| Compound | Space group | Case | Theory | Remark | Result |
|---|---|---|---|---|---|
| Hf₃Al₃C₅ | No. 194 | crystal structure from r2SCAN | HSE06 + Boltzmann transport with a constant mean free path | the same calculation in r2SCAN missed its lab check; so anisotropic that a polycrystal's value can lie far from the mean; numerically unsure, as it hardly conducts in one direction | apparent charge-carrier density from the modulus of the mean Hall constant at 295 K 1.26 ×10²² cm⁻³ |
| alpha-calcium | - | crystal structure from r2SCAN | PBEsol + Boltzmann transport with a constant mean free path | the same calculation in r2SCAN missed its lab check | apparent charge-carrier density from the modulus of the mean Hall constant at 295 K 17.9 ×10²² cm⁻³; carrier Hall mobility normalised to a mean free path of 1 nm at 295 K 0.281 cm² V⁻¹ s⁻¹ |
| TaOsTe4 | Pmn21 | r2SCAN structure, axes a < b < c | PBEsol + Boltzmann transport with a constant mean free path | the same calculation in r2SCAN missed its lab check; without dispersion, so weakly bound layers or chains may lie too far apart; so anisotropic that a polycrystal's value can lie far from the mean | apparent charge-carrier density from the modulus of the mean Hall constant at 295 K 0.414 ×10²² cm⁻³; carrier Hall mobility normalised to a mean free path of 1 nm at 295 K 2.32 cm² V⁻¹ s⁻¹ |
| Sr3Ag2 | R-3 | r2SCAN structure | LAK + Boltzmann transport with a constant mean free path | the same calculation in r2SCAN missed its lab check | apparent charge-carrier density from the modulus of the mean Hall constant at 295 K 3.34 ×10²² cm⁻³; carrier Hall mobility normalised to a mean free path of 1 nm at 295 K 0.614 cm² V⁻¹ s⁻¹ |
| LaIrIn₅ | No. 123 | crystal structure from r2SCAN | LAK + Boltzmann transport with a constant mean free path | the same calculation in r2SCAN missed its lab check | apparent charge-carrier density from the modulus of the mean Hall constant at 295 K 5.30 ×10²² cm⁻³; carrier Hall mobility normalised to a mean free path of 1 nm at 295 K 0.622 cm² V⁻¹ s⁻¹ |
| Li₂CdPb | No. 216 | crystal structure from r2SCAN | PBEsol + Boltzmann transport with a constant mean free path | the same calculation in r2SCAN missed its lab check; the lattice has imaginary phonons at 295 K in one or more functionals | apparent charge-carrier density from the modulus of the mean Hall constant at 295 K 0.790 ×10²² cm⁻³; carrier Hall mobility normalised to a mean free path of 1 nm at 295 K 2.29 cm² V⁻¹ s⁻¹ |
| Li2AuGa | F-43m | r2SCAN structure | LAK + Boltzmann transport with a constant mean free path | the same calculation in r2SCAN missed its lab check | apparent charge-carrier density from the modulus of the mean Hall constant at 295 K 11.3 ×10²² cm⁻³; carrier Hall mobility normalised to a mean free path of 1 nm at 295 K 0.619 cm² V⁻¹ s⁻¹ |
| LuRu₃B₂ | No. 191 | crystal structure from r2SCAN | r²SCAN + Boltzmann transport with a constant mean free path | this method missed its lab check; the bands' parts of the mean Hall coefficient nearly cancel, so unequal scattering could change even its sign | apparent charge-carrier density from the modulus of the mean Hall constant at 295 K 9.64 ×10²² cm⁻³; carrier Hall mobility normalised to a mean free path of 1 nm at 295 K 0.581 cm² V⁻¹ s⁻¹ |